First-principles data

## SiO2 (amorphous, surface OH: 4.1 nm⁻²), band of the twist of CH2 bonded to C and Si (mixed with the rock of CH3 bonded to C; the lower in wavenumber of 2 such; one mode per cell) at the reacting site after the step O-H* + Si(nPr)Cl3 → O-Si(nPr)Cl2* + HCl, 1.5 nm² supercell
PBEsol results
remark: such values missed their lab check in r2SCAN+rVV10; one small patch, and a learned potential made the glass; the product may have lower forms
ω_harm: 974 cm⁻¹

## β-Si3N4(0001) covered with NH2 (6.0 nm⁻²) and NH (6.0 nm⁻²), band of the rock of CH3 bonded to N (the 2nd highest in wavenumber of 3 such; 2 modes per cell) at the reacting site after the step N-H* + SiMe2(NMe2)2 → N-SiMe(NMe2)2* + CH4, 1.5 nm² supercell
rev-vdW-DF2 results
remark: such values missed their lab check in r2SCAN+rVV10; the product may have lower forms
intensity-weighted mean harmonic frequency: 1130 cm⁻¹

## H-covered Si(110), band of the Si-H stretch of SiH bonded to Ge and two Si (one mode per cell) at the reacting site after the step H* + H* → H2(g) (at two bonded surface atoms (Si-H and Ge-H)), 1.3 nm² cell
PBEsol results
remark: the product may have lower forms
ω_harm: 2065 cm⁻¹

## monoclinic HfO2 (P21/c), Si on Hf's site next to Sr on Hf's site, charge -2, C1 symmetry, local vibrational mode: the highest of 3, mainly a stretch of O-Si
RPBE at r2SCAN's lattice results
remark: its lab check passed, but had no case like this
harmonic vibrational wavenumber: 966 cm⁻¹